Simulation summary

## Zn$_3$Hg$_5$Te$_8$ in P1, Cd on the Zn site (CdZn) (site 2 of 3), 1/6 substitution
r2SCAN50 results
calculated widest gap near the Fermi level: 2.618 eV
calculated gap between filled and empty levels: 2.618 eV

## MoZr$_2$SnS$_8$ in C2/m, neutral Sn-on-Zr antisite defect (SnZr), vs. pure elements, 24 atoms/cell
DFT (r2SCAN) results
defect formation energy: 3.95 eV

## HfMgAs$_2$, film with its surfaces parallel to the (11-20) planes, ca. 8 Å thick, in the ordered crystal's own setting, outermost As sites occupied by P
DFT (LDA) results
work function: 4.43 eV

## SrTe (strontium telluride) in P6$_3$/mmc, (11-20) face, d$_{slab}$ = 11.5 Å
vdW-DF2 results
remark: doubtful: it includes the strain energy of another functional's geometry
surface energy: 0.65 J/m²

## ZnSc$_2$Mg in P4/mmm, (110) face, d$_{slab}$ = 9.4 Å
hybrid DFT (HSE06) results
density of states within about 0.2 eV of the Fermi level: 0.886 states/eV per atom

## AlCa$_2$Sr in P4mm, (110) face, d$_{slab}$ = 8.2 Å
DFT (r2SCAN) results
density of states within about 0.2 eV of the Fermi level: 0.889 states/eV per atom

## CaBa$_4$F$_{10}$ in I4/m
DFT (PBEsol) results
remark: without LO-TO splitting
top optical phonon: 321 cm⁻¹

## Al$_3$Cu$_7$ in C2/m, (100) face, d$_{slab}$ = 6.4 Å
TASK results
remark: doubtful
density of states within about 0.2 eV of the Fermi level: 0.400 states/eV per atom